DFT results

titanium indium nitride (Ti3InN) (Pm-3m)
functional: r²SCAN
ρ: 6.13 g/cm^3
E_coh: 5.22 eV/atom
electronic density of states at the Fermi level N(EF): 0.426 per eV per atom
experiment: density 6.15 g/cm³ (cubic, X-ray density)

magnesium zinc thorium nitride (MgZnTh2N4) (Pmma)
functional: r²SCAN
ρ: 9.02 g/cm^3
E_coh: 5.51 eV/atom